DFT results

Calculations on the (1 0 0) face of AlCo2Zr2 (Immm, no. 71) (6.0 Å film) with LDA (remark: doubtful: it includes the strain energy of another functional's geometry) yield a surface energy γ of 2.3 J/m2. Calculations on a neutral Y vacancy (V_Y) in InYSe2 (R3m, no. 160) (28-atom cell, from the pure elements) with AM05 (remark: doubtful: it includes the strain energy of another functional's geometry) yield a formation energy E_f of 4.3 eV. With HSE06, we obtain for the (0 1 0) face of FeGeOS (P212121, no. 19) (7.2 Å film) (remark: doubtful) an ionisation energy of 5.0 eV. Calculations on a substitutional W impurity at the Mo site (W_Mo) in MoTa2 (C2/m, no. 12) (1 in 12) with PBEsol yield a DOS within ~0.4 eV of E_F of 0.864 states/eV per atom. Calculations on Pd substituting for Ru in RuAl2 (I4/mmm) (1 in 16) with r2SCAN yield an energy of substitution of 0.8 eV. With LDA, we obtain for the (1 1 0) face of Al2IrV (Fm-3m, no. 225) (6.4 Å film) a magnetic moment of 0.6 μB per atom. With PBEsol, we obtain for Sr substituting for Ba in LiBaAs (P-6m2) (1 in 8) an energy of substitution of 0.1 eV. Calculations on the (1 0 0) face of Al5Fe2Ti (I4/mmm, no. 139) (9.8 Å film) with HSE06 yield a vacuum work function of 4.4 eV. With HSE06, we obtain for PbTi8Si3N4 (R-3m, no. 166) a formation energy from the elements of -1.1 eV atom⁻¹. With HSEsol, we obtain for Na2InGaS4 (I-4) a m_e* of 0.28 m_e. With optPBE-vdW, we obtain for ordered MgZr0.5Ti0.5O3 (P21/c, no. 14) a directional harmonic mean hole mass ⟨1/m_h*⟩⁻¹ of 0.808 m_e. Calculations on the (11-20) face of WCrCN (P3m1, no. 156) (4.2 Å film) with r2SCAN yield a DOS within ~0.2 eV of E_F of 0.558 states/eV per atom, a spin polarization ratio near the Fermi energy of -9.17 % and a largest on-site spin moment of 1.557 μ_B. Calculations on the (100) surface of TlHfS2Cl (P21/m) (16.0 Å film) with MACE-MPA-0 (machine-learned potential) yield a surface energy γ of 0.1 J/m2. Calculations on the (1 0 1) face of Zn4Cu2La (I4/mmm, no. 139) (12.1 Å film) with r2SCAN+D3(BJ)+SOC yield a DOS within ~0.2 eV of E_F of 0.461 states/eV per atom. Calculations on TaTcIrAl (F-43m) with PBEsol+DMFT yield a largest long-lived d-shell local moment in the paramagnetic state of 0.000 μ_B and an instantaneous d-shell moment (maximum over sites) of 1.558 μ_B. With MS-B86bl, we obtain for La2Y4Sn3N2 (I-4m2) (remark: doubtful: it includes the strain energy of another functional's geometry) a formation energy from the elements of -1.0 eV atom⁻¹.